Computed values

Within r2SCAN+rVV10, a single W adatom on Cu(111) with Ag in a quarter of its top layer (remark: the added element's arrangement is assumed) is found to have an energy change on exchange with a surface atom of -1.421 eV.
the protonolysis reaction MoCl₂F₃(g) + HF(g) → MoClF₄(g) + HCl(g) was studied in transition-state theory with Eckart tunneling on ωB97M-V//ωB97X-D3(BJ) (remark: this method missed its lab check on rates), where its log10(k_∞/cm³ molecule⁻¹ s⁻¹) at 100 °C equals -13.3, its log10(k_∞/cm³ molecule⁻¹ s⁻¹) at 200 °C equals -13.3, its log10(k_∞/cm³ molecule⁻¹ s⁻¹) at 300 °C equals -13.3 and its log10(k_∞/cm³ molecule⁻¹ s⁻¹) at 400 °C equals -13.3.